isolated Pd adatom on clean wurtzite ZnO(10-10) | rev-vdW-DF2 (remark: the same calculation in r2SCAN+rVV10 missed its lab check on barriers) | hopping diffusion barrier in the easiest direction: 0.313 eV | hopping diffusion barrier in the second easiest direction: 0.579 eV
Pb adatom on single-layer 1T-HfS2 | r²SCAN+rVV10 (remark: this method missed its lab check on barriers; the search for paths was incomplete; may depend on the cell and k-mesh) | hopping diffusion barrier in the easiest direction: 0.347 eV
single C atom adsorbed on Au(100) | RPBE (remark: the same calculation in r2SCAN+rVV10 missed its lab check on barriers) | hopping diffusion barrier in the easiest direction: 0.450 eV
a single In adatom on Mo(100) | RPBE (remark: the same calculation in r2SCAN+rVV10 missed its lab check on barriers) | hopping diffusion barrier in the easiest direction: 0.653 eV | barrier for exchange with a surface atom: 1.203 eV
a single Ta adatom on bare Ge(100), with buckled dimers (p(2×2)) | rev-vdW-DF2 (remark: the same calculation in r2SCAN+rVV10 missed its lab check on barriers; it lies within the top layers, so is no ordinary adatom) | hopping diffusion barrier in the easiest direction: 2.381 eV
a single Mn adatom on monolayer MoSe2 | HSE06//r²SCAN+rVV10 (remark: the same calculation in r2SCAN+rVV10 missed its lab check on barriers) | hopping diffusion barrier in the easiest direction: 0.166 eV
a single Au adatom on hydroxylated α-Al2O3(0001), with 15.3 bridging OH per nm² | rev-vdW-DF2 (remark: the same calculation in r2SCAN+rVV10 missed its lab check on barriers) | hopping diffusion barrier in the easiest direction: 0.399 eV | hopping diffusion barrier in the second easiest direction: 0.515 eV
a single Sn adatom on bare AlN(10-10) | r²SCAN+rVV10 (remark: this method missed its lab check on barriers; assumes that the spin changes freely along the path) | hopping diffusion barrier in the easiest direction: 0.272 eV | hopping diffusion barrier in the second easiest direction: 1.401 eV